1. monoclinic CuBSeS (space group Cc, #9), H_i: HSE06 hybrid DFT (+1/-1) level relative to the valence band maximum 0.68 eV, (+1/-1) level's depth below the conduction band minimum 1.69 eV
2. tetragonal CuIn2PS2 (space group I-4m2, #119), C_P: HSE06 hybrid DFT (0/-1) level relative to the valence band maximum 0.05 eV, (0/-1) level's depth below the conduction band minimum 0.93 eV
3. cubic Ag3TiSe4 (space group P-43m, #215), (100) surface plane, Ag termination above 2 Se: r2SCAN+rVV10 WF 4.25 eV
4. Na3Tm2InSe6 (space group C2/m): r2SCAN+rVV10 (remark: 4f levels left out) energy above the convex hull 19 meV atom⁻¹, ρ 5.70 g/cm^3
5. orthorhombic Sr2Ti2O5 (space group Imma, #74), (011) surface plane, a half layer of Ti termination above O, Sr, TiO2, O, Sr and TiO2: r2SCAN meta-GGA WF 2.45 eV
6. orthorhombic Y2Ge3 (space group Immm, #71), (010) surface plane, Ge termination above Y2Ge: r2SCAN meta-GGA WF 4.18 eV
7. Nb2Se9 (space group P-1), interstitial H: HSE06 hybrid DFT (0/-1) level relative to the valence band maximum 0.56 eV, (0/-1) level's depth below the conduction band minimum 0.92 eV
8. tetragonal NaLiAl2Te4 (space group I-42m, #121): r2SCAN+rVV10 atomic volume 31.6 Å³ per atom
9. CrB-type YGe (space group Cmcm, #63), dilute B_Ge: r2SCAN meta-GGA solution energy at the solubility limit 1.55 eV, solute relaxation volume -11.1 Å³ per solute atom
10. Bi2Al4O9 (space group Pbam), (010) surface, ending in Bi (out of BiAl) over 2 O, Al (out of BiAl), O, O, Al2O, O, O, BiAl, 2 O, 2 O, BiAl and O, from the bulk band edges: HSE06 hybrid DFT E_vac − E_CBM 2.29 eV
11. rhombohedral B6C (space group R-3m, #166), (10-14) surface plane, B termination above 2 B: r2SCAN meta-GGA surface relaxation Δz of the outer B atoms (relative to the slab center, outward positive) -0.50 Å
12. rhombohedral K3Au3Sb2 (space group R-3m, #166), Ba_K, 6c position, (x, y, z) = (0, 0, 0.42): r2SCAN+rVV10 with HSE06 band edges (remark: further charges may be stable) (+1/0) level relative to the valence band maximum 1.38 eV, (+1/0) level's depth below the conduction band minimum 0.01 eV
13. GeSi3O8 (space group P3221), Sb on Ge's site: HSE06 hybrid DFT (+1/0) level relative to the valence band maximum 3.72 eV, (+1/0) level's depth below the conduction band minimum 3.25 eV, (0/-1) level relative to the valence band maximum 4.42 eV, (0/-1) level's depth below the conduction band minimum 2.55 eV
14. hexagonal SnS2 (space group P63/mmc, #194), (0001) surface plane, S termination above Sn: r2SCAN+rVV10 surface relaxation Δz of the outer S atoms (relative to the slab center, outward positive) 0.01 Å
15. cubic Cs2AgBiBr6 (space group Fm-3m, #225), (110) surface plane, a half layer of Br termination above Cs2AgBiBr2: r2SCAN+rVV10 theoretical surface band gap 1.60 eV
16. orthorhombic AlTaO4 (space group Pbcn, #60), Ti_Ta, defect formation energy minimized over growth conditions: r2SCAN with HSE06 band edges (remark: further charges may be stable) defect formation energy at the valence band maximum (q = +1) 2.18 eV, defect formation energy at the valence band maximum (q = 0) 1.79 eV, defect formation energy at the valence band maximum (q = -1) 2.87 eV, defect formation energy at the valence band maximum (q = -2) 7.45 eV